First-principles data

We ran PBE+rVV10L on the (10-10) NiAs-type NiBi surface (space group #194) (14.5 Å film) and found that its DOS within ~0.2 eV of EF is 0.791 states/eV per atom.
When monoclinic Pt₃Pd₂ (space group #12) is calculated with r2SCAN, the DOS within ~0.2 eV of EF is 1.719 states/eV per atom.
When a (010) film of PdNiSi₂ (about 11 Å thick (on the ordered crystal's own axes), with Ge for the outermost Si) is calculated with r2SCAN, the DOS within ~0.2 eV of EF is 0.409 states/eV per atom.
When tetragonal PtAu (space group #123) is calculated with PW91, the DOS within ~0.2 eV of EF is 1.029 states/eV per atom.
When L12 Zr₃Al is calculated with BLYP, the DOS within ~0.2 eV of EF is 0.753 states/eV per atom.
We ran PBEsol on the (10-10) surface of Ba2SrPt3Sb3 (space group R32) (9.1 Å film) and found that its DOS within ~0.2 eV of EF is 0.549 states/eV per atom.
We ran LDA+SOC on a sheet of 1T-TaS2 (space group P-3m1) (2 layers) and found that its DOS within ~0.2 eV of EF is 0.510 states/eV per atom.
When the (111) cubic Fe surface (space group #225) (7.9 Å film) is calculated with PBEsol, the DOS within ~0.2 eV of EF is 1.411 states/eV per atom, the spin polarization P close to the Fermi level is 9.27 % and the max. atomic spin moment ms is 1.641 Bohr magnetons.
When AlB2-type HfB2 (space group P6/mmm) is calculated with LDA, the DOS within ~0.2 eV of EF is 0.096 states/eV per atom.
We ran PBEsol on the (10-11) rhombohedral Fe₂O₃ surface (space group #167) (5.8 Å film) (remark: doubtful: the average over energy may be far from the value at the Fermi level itself, and can even change the other way) and found that its DOS within ~0.2 eV of EF is 0.769 states/eV per atom.
When RuNi (space group R-3m) is calculated with PBEsol, the DOS within ~0.2 eV of EF is 1.431 states/eV per atom and the avg. Fermi velocity vF is 3.463 10⁵ m/s.
We ran PBE on the (100) monoclinic Hf₅TiC₆ surface (space group #12) (14.5 Å film) and found that its DOS within ~0.2 eV of EF is 0.249 states/eV per atom.
When the (110) tetragonal FeCu₃ surface (space group #123) (3.6 Å film) is calculated with LDA, the DOS within ~0.2 eV of EF is 0.547 states/eV per atom, the spin polarization P close to the Fermi level is -41.64 % and the max. atomic spin moment ms is 2.695 Bohr magnetons.
We ran PBE+D3(BJ) on a sheet of VSnS4 (space group P2/m) (1 layer) and found that its DOS within ~0.2 eV of EF is 0.440 states/eV per atom, its spin polarization P close to the Fermi level is 69.49 % and its max. atomic spin moment ms is 0.739 Bohr magnetons.
We ran PBEsol on a (001) film of TiRuSi (about 7 Å thick (on the ordered crystal's own axes), with Al for the outermost Si) and found that its DOS within ~0.2 eV of EF is 0.813 states/eV per atom.
When a (11-20) film of NbN (about 7 Å thick, with V for the outermost Nb) is calculated with optB86b-vdW, the DOS within ~0.2 eV of EF is 0.469 states/eV per atom, the spin polarization P close to the Fermi level is 9.74 % and the max. atomic spin moment ms is 1.133 Bohr magnetons.